| crystal | functional | remark | result |
|---|---|---|---|
| SnS containing 10^18.4 Na atoms/cm³, grown at 375 °C and anion richness 1 (0 = anion-poor, 1 = anion-rich) | VASP (PBEsol) | an upper limit | log10 of the compensating charge density in e/cm³ 12 |
| InP: InP with 2 C and 2 O added, and 1 In and 1 P removed, in charge state −2, structure e66998 | Our DFT code (PBEsol) | - | total energy change from the initial state 0.60 eV |